First-principles data

formula	space group	system	functional	result
Zn4P6N12S	I-43m, No. 217	neutral P vacancy, P-rich	r2SCAN	unrelaxed defect formation energy 13.42 eV; Δμ_tot 1 Bohr magnetons
Ba2NbN3(0 1 0) surface	C2/c, No. 15	terminated by 2 Ba over 2 N, 2 Ba and 2 N	r2SCAN	perpendicular relaxation of the outermost barium atoms away from the slab's central plane -0.13 Å
LN-type ZnTiO3	-	neutral Zn vacancy, Zn-rich	r2SCAN	ΔE_f 5.9 eV
Ba2CaWO6(1 1 0) surface	I4/m, No. 87	terminated by O over 2 Ba, from the bulk band edges	HSE06	ionisation energy 5.2 eV
Li2TeO3(0 0 1) surface	C2/c, No. 15	terminated by Te over O	r2SCAN+rVV10	E_surf 0.2 J/m²
baddeleyite (ZrO2)	-	Cl dopant on an O site neighboring a Ge dopant on a Zr site	HSE06	metastable donor level (0/+) above E_v 4.11 eV; metastable donor level (0/+) below E_c 1.10 eV; metastable acceptor level (-/0) above E_v 3.54 eV; metastable acceptor level (-/0) below E_c 1.66 eV
SrGe2F6(2 0 1) surface	C2/m, No. 12	terminated by F over GeF2	r2SCAN+rVV10	scalar surface stress ½ Tr f (positive if tensile) 0.7 N/m
RbMgAsI6	P312	interstitial H	r2SCAN+rVV10 with HSE06 band edges	full width at half maximum of the emission band at 300 K for electron capture at charge 0 0.55 eV